DFT results

We ran hybrid DFT (HSE06) on a complex of Mg incorporated on the Hf sublattice and F incorporated on the O sublattice (MgHf–FO) in monoclinic hafnium oxide (charge 0, spin 1/2, on the O site with 3 Hf at a mean 2.08 Å, about C1 symmetry, nucleus: Hf with 7 O at 2.04 to 2.23 Å, 2.23 Å from the atom with the most spin) (remark: this charge is never the stable one; the isotropic part lacks core polarization) and found that its ¹⁷⁷Hf Fermi contact hyperfine interaction is -16.7 MHz and its ¹⁷⁷Hf anisotropic hyperfine parameter b (A∥ = a + 2b) is -0.61 MHz.